Simulation summary

* amorphous SiO2 with a surface OH density of 4.1 nm⁻², band of the Si-O stretch of OH bonded to Si (the lower in wavenumber of 2 such; one mode per cell) at the reacting site before the step O-H* + O-SiH3* → (O)2SiH2* + H2 (earlier: SiH3(NiPr2) binds at O-H and loses NiPr2 as HNiPr2), in-plane cell area of 1.5 nm²: rev-vdW-DF2 (remark: not checked against measurements; one small patch, and a learned potential made the glass) per-cell infrared absorption intensity for light polarized normal to the surface 13 km/mol